{"formula": "Y2CrAlO6", "sg": "P4/mmm, #123", "xc": "DFT-PBEsol", "remark": "not the ground state", "average volume per atom [Å³/atom]": 10.3}
{"formula": "La4Sc2O", "sg": "I4/mmm, #139", "xc": "r2SCAN+D3(BJ)-ATM", "average volume per atom [Å³/atom]": 30.3}